## bare Ru(0001), intact adsorbed SiMe2Cl2, coverage 0.99 per nm²
r2SCAN on r2SCAN+rVV10 geometries results
remark: at best metastable, as a reacted form is lower
work function with the adsorbate: 3.44 eV

## C interstitial near the SiO2/4H-SiC(11-20) interface, 6.3 Å into the 4H-SiC from interface 2, bonded to 1 C + 2 Si at charge +2, bonded to 1 C + 3 Si at charge -2, Fermi level at the VBM of 4H-SiC, against graphite
r2SCAN results
remark: one site in one model; not checked against measurements
formation energy (charge +2): 4.59 eV
formation energy (charge +1): 5.17 eV
formation energy (charge 0): 6.36 eV
formation energy (charge -1): 8.40 eV
formation energy (charge -2): 10.78 eV

## zinc-blende aluminium arsenide, substitutional O impurity at the As site paired with a substitutional Be impurity at the Al site, charge 0, C3v symmetry, local vibrational mode: the 6th highest of 7, in a phonon gap
r2SCAN results
share of the mode's kinetic energy (on the defect's Be): 0.02
angle of the motion from a ⟨111⟩ direction (for the defect's O): 1 degrees

## single Mn atom on S-deficient freestanding monolayer 1T-SnS2, one S atom removed from the top surface
rev-vdW-DF2 on r2SCAN+rVV10 geometries results
remark: the same calculation in r2SCAN+rVV10 missed its lab check; a lower state that displaces an atom of the sheet isn't counted
energy relative to an adatom on the pristine sheet (at its deepest site): -1.19 eV

## first-order saddle point on the gas-phase protolysis pathway from Pt(CH3)2(CO)2 + N2H4 to Pt(NH2NH)(CH3)(CO)2 + CH4, on the singlet potential energy surface
ωB97X-D3(BJ) results
magnitude of the imaginary frequency: 1559 cm-1
total Hirshfeld charge on the first reactant's atoms: -0.01 e

## zinc-blende gallium monophosphide (#216), substitutional Sn impurity at the P site, charge-state-specific ground-state geometry
DD-r2SCAN results
remark: the spin is unsure; not checked against measurements
transition level above valence band (+1/0): 0.23 eV
pressure coefficient of the transition level's height above the valence band (+1/0): -6 meV/GPa
pressure coefficient of the transition level's depth below the conduction band (+1/0): -12 meV/GPa
observed: GaP (F-43m): defect level below the conduction band = 0.072 eV (for Sn, donor)

## solid Cr(tBu-amd)2(C4H6N3) (C4H6N3 has SMILES Cc1n[n-]c(C)n1), molecular solid, C2/c, 2 f.u. per primitive cell
r2SCAN+rVV10//rev-vdW-DF2 results
remark: the same calculation in rev-vdW-DF2 missed its lab check on differences between like compounds
static sublimation energy (no vibrations): 153.4 kJ/mol
sublimation enthalpy at 298 K: 148.6 kJ/mol

## amorphous In-Zn-O with In:Zn = 1:2, Zn atom (bonded to 4 O; 3.12 Å from the defect) at an O vacancy with two H 4.3 Å away (charge 0; as two H on metals; the missing O was bonded to 4 In; the metals nearest to the vacant site are In at 2.2 Å, In at 2.7 Å, In at 2.7 Å, In at 2.9 Å and Zn at 3.0 Å)
r2SCAN results
remark: not checked against measurements; a learned potential made the glass; includes a lasting rearrangement of the glass; with the core hole its sign may differ
initial-state Zn 1s binding-energy shift (relative to its element's mean in the defect-free film): 0.67 eV
initial-state Zn 1s binding-energy shift (relative to the same atom without the defect): 0.04 eV